CsTi2O3N (P-1); r2SCAN+rVV10; D_calc: 4.43 g/cm3; formation energy ΔE_cp relative to the most competing phases: 39 meV atom⁻¹; cohesive energy per atom: 6.09 eV/atom
GdB2C (Cmmm); r2SCAN; D_calc: 6.74 g/cm3; cohesive energy per atom: 6.47 eV/atom; total DOS at the Fermi energy: 0.31 per eV per atom
Nb2PdSe6 (C2/m); r2SCAN+rVV10; D_calc: 6.36 g/cm3; formation energy ΔE_cp relative to the most competing phases: -6 meV atom⁻¹; cohesive energy per atom: 4.61 eV/atom; total DOS at the Fermi energy: 0.17 per eV per atom
K2NiF4-type NiLa2O4; r2SCAN; D_calc: 7.09 g/cm3; formation energy ΔE_cp relative to the most competing phases: -1 meV atom⁻¹; cohesive energy per atom: 6.38 eV/atom; vs measured: NiLa2O4 (Fmmm): density = 7.02 g/cm³ (powder, 298 K, from literature cell parameters, X-ray density)
Be16Sc6Si7 (Fm-3m); r2SCAN; D_calc: 2.91 g/cm3; formation energy ΔE_cp relative to the most competing phases: 261 meV atom⁻¹; cohesive energy per atom: 4.21 eV/atom; total DOS at the Fermi energy: 0.36 per eV per atom
V2Cs5Sb2As2 (C2/m); r2SCAN+rVV10; D_calc: 4.85 g/cm3; formation energy ΔE_cp relative to the most competing phases: 58 meV atom⁻¹; cohesive energy per atom: 2.89 eV/atom
VMnLiF6 (P42nm); PBE; D_calc: 3.47 g/cm3; formation energy ΔE_cp relative to the most competing phases: 1 meV atom⁻¹; cohesive energy per atom: 4.69 eV/atom; vs measured: VMnLiF6 (trigonal, LiMnGaF6 type, P321): density = 3.705 g/cm³ (X-ray density)
NbY2SiN5 (Ima2); r2SCAN; D_calc: 5.43 g/cm3; formation energy ΔE_cp relative to the most competing phases: 56 meV atom⁻¹; cohesive energy per atom: 6.32 eV/atom
Cd2Na2O3 (I41md); r2SCAN; D_calc: 4.94 g/cm3; formation energy ΔE_cp relative to the most competing phases: -6 meV atom⁻¹; cohesive energy per atom: 3.16 eV/atom
ZrSiS (zirconium silicon sulfide) (P4/nmm); r2SCAN+rVV10; D_calc: 4.94 g/cm3; formation energy ΔE_cp relative to the most competing phases: -118 meV atom⁻¹; cohesive energy per atom: 6.02 eV/atom; total DOS at the Fermi energy: 0.12 per eV per atom; vs measured: density = 4.96 g/cm³ (tetragonal, calculated from X-ray cell)
TlCoCl3 (R-3c); r2SCAN+U; D_calc: 5.22 g/cm3; formation energy ΔE_cp relative to the most competing phases: 27 meV atom⁻¹
As2O3 (arsenic trioxide) (C2); r2SCAN+rVV10; D_calc: 3.98 g/cm3; cohesive energy per atom: 4.22 eV/atom; vs measured: As2O3 (arsenolite, Fd-3m): cohesive energy = 4.1007 eV per atom (0 K); As2O3 (phase not stated): density = 3.865 g/cm³ (289 K, specific gravity 60/60 F)
Rh2As (Fm-3m); PBE; D_calc: 9.88 g/cm3; formation energy ΔE_cp relative to the most competing phases: -93 meV atom⁻¹; cohesive energy per atom: 5.26 eV/atom; total DOS at the Fermi energy: 0.37 per eV per atom
CrSbO4 (chromium antimonate) (I41md); PBE+U; D_calc: 5.86 g/cm3
PbF4 (I4/mmm); r2SCAN+rVV10; D_calc: 6.66 g/cm3; formation energy ΔE_cp relative to the most competing phases: 33 meV atom⁻¹; cohesive energy per atom: 3.40 eV/atom; vs measured: density = 6.7 g/cm³ (tetragonal, 298 K), cohesive energy = 3.02 eV per atom (heats of formation)
GaNiTi (P63/mmc); PBE; D_calc: 7.00 g/cm3; formation energy ΔE_cp relative to the most competing phases: 37 meV atom⁻¹; cohesive energy per atom: 4.74 eV/atom; total DOS at the Fermi energy: 0.78 per eV per atom